{"formula": "SiBr2I2* → SiBrI2* + Br* on the Si-terminated Mo3Si(110) surface", "xc": "harmonic transition-state theory on optB88-vdW//rev-vdW-DF2", "remark": "the same calculation in rev-vdW-DF2 missed its lab check on barriers; no saddle, and the path may rise further", "log10 of the forward rate coefficient in s⁻¹ at 200 °C": 10.4, "log10 of the forward rate coefficient in s⁻¹ at 300 °C": 10.8, "log10 of the forward rate coefficient in s⁻¹ at 400 °C": 11.1, "log10 of the reverse rate constant in s⁻¹ at 300 °C, per site at unit coverages": 6.4, "log10 of the reactive sticking coefficient at 300 °C": 0.0}
{"formula": "ZnO", "case": "Pd atom occupying a Zn lattice site, net spin 2 μB at charge +2 and 3 μB at charge +1", "xc": "DD-r2SCAN", "remark": "a lower electronic state was found; such values missed their lab check", "vertical emission energy for radiative capture of an electron by the defect in charge state +2 [eV]": 1.38, "vertical absorption energy for exciting a valence band electron to the defect at charge +2 [eV]": 1.97}
{"formula": "isolated slab with 5 metal-atom layers built from bulk antipolar Pbca HfO2 in the (001) orientation", "case": "indexed on a 10.0 × 5.2 × 5.0 Å cell, bare", "xc": "one-shot HSE06 on r2SCAN+rVV10 orbitals and geometries", "remark": "not checked against measurements", "surface energy (mean of both faces) [J/m^2]": 1.76, "relative energy ΔE referenced to monoclinic P21/c bulk [meV per cation]": 628.4, "total energy of the corresponding bulk phase relative to the bulk m-phase (P21/c) [meV per cation]": 56.9}
{"formula": "electron-induced dipolar dissociation of gaseous SnBrI2 into Br⁻ and rearranged SnI2⁺", "xc": "r2SCAN-D4//ωB97X-D3(BJ)", "remark": "not checked against measurements", "thermochemical threshold E_th(0 K) [eV]": 7.11}
{"formula": "Ru(0001) surface with a 1/4 ML p(2×2) oxygen adlayer in hcp hollow sites", "case": "C atom (bonded to O and 3 C) of intact adsorbed tBuOH, coverage 0.99 per nm²", "xc": "r2SCAN on r2SCAN+rVV10 geometries", "initial-state Bader charge of C (no core hole) [e]": 0.45}
{"formula": "Ir/Ir(111), single adatom at an A-type step with alternating Ir and Mg edge atoms", "xc": "transition-state theory on PBEsol with r2SCAN+rVV10's prefactor", "remark": "the same calculation in r2SCAN+rVV10 missed its lab check on barriers; the adatom is metastable, as it's lower once it enters or rearranges the surface; the added element's arrangement is assumed; the prefactor is assumed, and may be tenfold off", "interlayer mass-transport rate per path, exchange mechanism, downward, at 25 °C [s⁻¹]": 9.3e+07, "interlayer mass-transport rate per path, exchange mechanism, downward, at 100 °C [s⁻¹]": 7.3e+08, "interlayer mass-transport rate per path, exchange mechanism, downward, at 250 °C [s⁻¹]": 7.7e+09, "interlayer mass-transport rate per path, exchange mechanism, downward, at 400 °C [s⁻¹]": 2.8e+10}
{"formula": "the gas-phase dissociative electron attachment e⁻ + TiHF2 → TiHF⁻ + F", "xc": "ωB97M-V//ωB97X-D3(BJ)", "remark": "not checked against measurements; a ground state's spin is unsure; spin-contaminated", "thermochemical threshold E_th(0 K) [eV]": 5.65}
{"formula": "the gas-phase dissociative electron attachment e⁻ + HCNH → NH + CH⁻", "case": "parent molecule: iminomethyl radical", "xc": "B2GP-PLYP-D3(BJ)//ωB97X-D3(BJ)", "remark": "not checked against measurements", "thermochemical threshold E_th(0 K) [eV]": 5.77}
{"formula": "single Sn atom on freestanding 1H-TaS2 monolayer with one S vacancy in the top S layer", "xc": "RPBE on rev-vdW-DF2 geometries", "remark": "the same calculation in r2SCAN+rVV10 missed its lab check", "E_b at the lowest-energy site, relative to the free atom (positive = bound) [eV]": 2.75, "saddle-point energy for passing through, measured from the free-atom limit [eV]": 2.04, "energy change from an adatom on the pristine sheet to the most stable site [eV]": 0.36, "energy relative to an adatom on the pristine sheet at the transition state for passing through [eV]": 5.15}
{"formula": "clean Si(001)-(2×1) surface", "case": "reaction GeH3Cl(g) → GeH3* + Cl* (dissociative adsorption; the two halves go to facing atoms of two dimer rows) at whichever two nearby dimer atoms give the lowest path (bare Si and bare Si), 2.36 nm² cell", "xc": "r2SCAN+rVV10", "remark": "this method missed its lab check on barriers; a state with two lone dangling bonds may have a lower, spin-polarized form; the saddle may be that of another motion", "E_a from the adsorbed state [eV]": 0.03, "apparent barrier referenced to separated reactants [eV]": -0.61, "reverse barrier height E_b,rev [eV]": 1.88, "overall reaction barrier, maximum energy rise from any state to a subsequent state [eV]": 0.03}
{"formula": "gas-phase reaction ZrCl4(NCMe) → ZrCl4 + MeCN", "case": "NCMe: acetonitrile", "xc": "PBE0-D3(BJ)", "remark": "not checked against measurements", "DH_298 (bond dissociation enthalpy) [kJ/mol]": 65.6, "reaction entropy at 298 K and 1 bar [J/(mol K)]": 133}
{"formula": "clean W(110)", "case": "MoCl5 adsorbed on a full inhibitor layer of hexafluoroacetylacetone (enol) (bound by Hhfac → C5HO2F6* + ½ H2; 2.0 per nm²), 1.48 nm² cell, gas at 10 Pa", "xc": "transition-state theory on optB88-vdW//r2SCAN+rVV10", "remark": "not checked against measurements; with estimated vibrations", "log10(θ) at adsorption-desorption equilibrium for the intact molecule, 400 °C, reactions ignored": 0.0}
{"formula": "bare m-WO3(001) surface", "case": "ordered monolayer of the phosphonic acid C8H19O3P (R-PO(OH)2 → RPO3H* + H*, R = octyl, H* on a surface anion), 1.84 molecules per nm², 1 per cell", "xc": "r2SCAN+rVV10 on rev-vdW-DF2 geometries", "remark": "this kind of calculation missed its lab check; such changes were mostly too negative; protons moved, so the layer isn't quite the equation's product", "WF shift vs. uncoated substrate (flat-band vacuum-level step) [eV]": -1.27}
{"formula": "β-Si3N4", "case": "Pt atom occupying a Si lattice site, charge +1, spin 1/2, about Cs symmetry, nucleus: Si with 4 N at 1.71 to 1.74 Å, 3.15 Å from the atom with the most spin", "xc": "r2SCAN on HSE06 geometries", "net unpaired spin inside the atomic Voronoi polyhedron [electrons]": 0.004}
{"formula": "gas-phase reaction CH3C(CH2)NC(CH3)NC(CH3)CH3 → CH3C(CH2)NCNC(CH3)CH3 + CH3", "xc": "a collision-limit estimate on ωB97M-V//PBE0-D3(BJ) with Lindemann falloff", "remark": "not checked against measurements", "log10 of the upper-bound rate coefficient in s⁻¹ (300 °C, 100 Pa N2 buffer gas)": -12.5}
{"formula": "oxidative attack of aqueous H2O2 on the Si–C bond of the Si(OH)3-CH3 cluster used to model a low-κ organosilicate", "case": "3 further explicit waters, etchant at 1 mol/L, multistep oxidation", "xc": "ωB97M-V/C-PCM//B3LYP-D4", "remark": "this method missed its lab check; probably too high, as this functional overestimates saddles with a long O-O bond", "Gibbs energy of the second transition state relative to the separated reactants (C-O forms, Si-C breaks and O-O breaks, 25 °C) [kJ/mol]": 175.6}
{"formula": "Rh(111) with adsorbed AlHCl", "xc": "rev-vdW-DF2", "remark": "a bond is so stretched that an adsorbate may be little more than its pieces; some starts fell apart, so it may be short-lived", "sum of net atomic Bader charges over the adsorbate [e]": 1.03, "ΔΦ upon adsorption (1 adsorbate per 1.01 nm²) [eV]": 0.28, "ω_max of the adsorbate (harmonic) [cm-1]": 1865}
{"formula": "gas-phase dissociation GeH2MeCl → GeH2Me + Cl", "xc": "PBE0-D3(BJ)//ωB97X-D3(BJ)", "remark": "not checked against measurements", "ΔE_diss(0 K) [eV]": 4.21}
{"formula": "InGaZnO4", "sg": "P2/m, no. 10", "case": "vacancy on the O sublattice paired with a Zn-on-Ga antisite defect, with its cations ordered, on the O site with 2 Ga + 2 Zn neighbours at a mean 1.99 Å, net spin 1 μB at charge 0 and 0 μB at charge -1", "xc": "DFT (r2SCAN)", "remark": "one charge is never the lowest (negative U); one charge would lose its carrier to a band; such barriers missed their lab check, and real ones can be far lower", "height of the crossing point above the initial-state minimum in the configuration coordinate diagram, electron capture at q = 0 [eV]": 0.30, "height of the crossing point above the initial-state minimum in the configuration coordinate diagram, hole capture at q = -1 [eV]": 0.19}
{"formula": "AlCl overlayer on NiAl(110) with both Al and Ni exposed", "case": "0.94 nm² cell", "xc": "optB88-vdW//rev-vdW-DF2", "remark": "not checked against measurements", "average adsorption energy per adsorbate at a coverage of 1.1 nm⁻² (negative if bound) [eV]": -2.26, "average adsorption energy per adsorbate at a coverage of 6.4 nm⁻² (negative if bound) [eV]": -2.38, "average adsorption energy per adsorbate at a coverage of 7.5 nm⁻² (negative if bound) [eV]": -2.38, "average adsorption energy per adsorbate at a coverage of 8.5 nm⁻² (negative if bound) [eV]": -2.32, "average adsorption energy per adsorbate at a coverage of 9.6 nm⁻² (negative if bound) [eV]": -2.18, "average adsorption energy per adsorbate at a coverage of 10.7 nm⁻² (negative if bound) [eV]": -1.95}
{"formula": "gaseous CoH2F⁻", "case": "anion of: fluorodihydridocobalt", "xc": "ωB97M-V//ωB97X-D3(BJ)", "remark": "a structure keeps a stray imaginary mode", "lowest-energy spin multiplicity": 4}
{"formula": "bare Cu(111) surface relative to amorphous SiO2 with 4.1 OH nm⁻²", "case": "initial uptake of (cyclopentadienyl)tris(dimethylamido)hafnium after the inhibitor trichloro(propyl)silane (100 Pa; a full layer wherever it stays), precursor at 10 Pa", "xc": "transition-state theory on optB88-vdW//r2SCAN+rVV10 (no better than guessing on published processes)", "remark": "r2SCAN+rVV10 missed its lab check on sticking probabilities; first steps on ideal surfaces, not a film's selectivity; one patch of a glass that a learned potential made; the slab has a lower form; this approach missed its lab check on selectivity; uptake on Cu(111) is rough", "log10 of the uptake selectivity for Cu(111) over SiO2 (ratio of rates) at 150 °C": -0.1, "log10 of the uptake selectivity for Cu(111) over SiO2 (ratio of rates) at 250 °C": -0.8, "log10 of the uptake selectivity for Cu(111) over SiO2 (ratio of rates) at 350 °C": -1.6}
{"formula": "NaCl", "sg": "Fm-3m, no. 225", "case": "(100) cleavage, cut between atomic planes 2.80 Å apart, with Na and Cl outermost on both sides", "xc": "HSE06 on r2SCAN geometries", "remark": "not checked against measurements", "relaxed W_sep (1×1 cell, total for the two surfaces) [J/m^2]": 0.292}
{"formula": "excess hydrogen atom in a-Ru50Ta50", "case": "mean over cells, no tunneling", "xc": "r2SCAN + harmonic transition-state theory", "remark": "this method missed its lab check on diffusion barriers; for H in metallic glasses such barriers are mostly above the measured ones; a learned potential made the glass; may be off by several orders of magnitude", "log₁₀(D/m² s⁻¹) at 25 °C": -16.0, "log₁₀(D/m² s⁻¹) at 100 °C": -14.1, "log₁₀(D/m² s⁻¹) at 400 °C": -10.6}
{"formula": "tetragonal (P42/nmc) Hf0.5Zr0.5O2 with Ge on 6.25% of the cation sites", "case": "clamped to the polar phase's (001) plane at 0% biaxial strain, in its own lowest orientation, one quasi-random Hf15Zr15Ge2O64 cell", "xc": "DFT (r2SCAN)", "remark": "the same calculation in r2SCAN+rVV10 missed its lab check; the tetragonal cell is distorted, and is tetragonal only on average; functionals disagree widely", "mean strain-clamped static permittivity, electronic plus ionic": 61.3, "out-of-plane static dielectric constant (constant strain, c axis in plane)": 68.4, "smallest eigenvalue of the static ε_r tensor at zero strain change": 18.6, "middle eigenvalue of the static dielectric tensor at fixed strain": 35.6, "largest principal static dielectric constant at fixed strain": 129.7}
{"formula": "(101)-oriented α-cristobalite SiO2 with a single-silanol surface concentration of 4.9 × 10¹⁴ cm⁻²", "case": "C atom (in a molecule with no bond to the surface; bonded to H and 2 C; one of 5 alike) of intact adsorbed SiPh(OMe)3, coverage 0.61 per nm²", "xc": "r2SCAN+rVV10", "bonded C–H distance [angstrom]": 1.08, "interatomic distance between bonded C atoms [angstrom]": 1.39, "vertical offset Δz from the highest non-H atom of the pre-adsorption surface [angstrom]": 6.6}
{"formula": "reaction of HF with Ga(OH)2(H2O)–PH2 (model compound for GaP) that cleaves the Ga–P linkage in aqueous solution", "case": "1 further explicit water, etchant at 1 mol/L, a path on which the metal first binds the new group", "xc": "DLPNO-CCSD(T)/CBS//B3LYP-D4 plus ωB97M-V/SMD solvation", "remark": "this method missed its lab check; includes the metal's uptake of water; the metal may hold too few waters", "Gibbs free energy of association of the separated reactants into the reactant complex at 25 °C [kJ/mol]": 2.6, "G(TS1) − ΣG(isolated reactants) at 25 °C (Ga–F bond formation and 2 H transfers) [kJ/mol]": 39.6, "Gibbs energy change at 25 °C from the separated reactants to the first intermediate (bond uncleaved, metal bearing a new group other than water) [kJ/mol]": -19.7, "G_rel of the 2nd TS (3 H transfers, T = 25 °C, zero at isolated reactants) [kJ/mol]": 51.6, "free energy of intermediate 2, with the bond unbroken and a new non-aqua ligand on the metal centre, relative to the isolated reactants at 25 °C [kJ/mol]": 1.1, "Gibbs free energy of the product complex relative to the separated reactants at 25 °C [kJ/mol]": -15.5}
{"formula": "V_O in amorphous In-Ga-O (In:Ga = 3:1 at. ratio)", "case": "180-atom sample no. 5", "xc": "DD-PBE0", "remark": "a learned potential made the glass; not checked against measurements; corrected for the glass's own relaxation", "E_CBM − ε(+2/0), each charge state in its own ground-state site [eV]": -0.37}
{"formula": "reaction 3 Rh(CH2CHCH2)3(g) + 4 SiH4(g) → Rh3Si4(s) + 9 CH3CHCH2(g) + 7/2 H2(g)", "xc": "optB88-vdW//rev-vdW-DF2", "remark": "this method missed its lab check, putting depositions too far uphill", "electronic contribution to the reaction energy [eV]": -10.91, "Gibbs free energy of reaction at 200 °C and 1 bar partial pressure of each gas [eV]": -14.88, "Gibbs free energy of reaction at 300 °C and 1 bar partial pressure of each gas [eV]": -15.79, "Gibbs free energy of reaction at 400 °C and 1 bar partial pressure of each gas [eV]": -16.69}
{"formula": "4H-SiC(0001), with one OH on each top Si atom, after replacing 3.1 OH per nm² by Cl", "case": "removal of one surface atom as SiCl(g), 0.98 nm² cell", "xc": "HSE06//r2SCAN+rVV10", "remark": "not checked against measurements; an upper bound; on the hexagonally stacked one of this polytype's two terraces; the starting surface has a lower form", "removal energy at the easiest site found, with any ligands taken from the surface [eV]": 8.91}
{"formula": "initially bare TiN(100), then modified (N replaced by 3 F: 2.8 per nm²)", "case": "recoil ejection of F from the surface, kick along the outward normal to the F atom, which has 2 F-Ti bonds to the surface and is outermost, 0.71 nm² cell at 0 K", "xc": "RPBE on r2SCAN geometries", "remark": "not checked against measurements", "energy cost of removing a neutral fluorine atom with all atomic positions fixed [eV]": 6.36}
{"formula": "GaN", "case": "F interstitial defect paired with a P atom occupying a N lattice site, charge +1, atom: P with 1 F at 1.68 Å and 3 Ga at 2.20 to 2.22 Å, part of the defect", "xc": "r2SCAN ΔSCF", "remark": "such values missed their lab check, which had only other elements", "P 2p core-level shift with respect to P_Ga in the +2 charge state [eV]": -3.73, "initial-state component of the P 2p XPS chemical shift, referenced to phosphorus substituting for gallium in the +2 charge state [eV]": -3.41, "final-state relaxation contribution to the P 2p BE shift (reference: P on the Ga sublattice at charge +2) [eV]": -0.32}